According to r²SCAN+rVV10, ZnMnGa₄Se₈ (P4̄, #81) (at 300 K) has a median free path ℓ of the phonons that carry heat of 100 nm, a median velocity of the phonons responsible for heat conduction of 2.1 km/s and a median relaxation time τ of the heat carriers of 43 ps.